Simulation summary

Crystal, Space group, Theory, Result
ZrPb2O, Cmmm, DFT-PBEsol, formation energy -0.5 eV atom⁻¹
NaBiHf2O6, P4/mmm, SevenNet-0+D3(BJ) (machine-learned potential), cell volume per atom 14 Å³/atom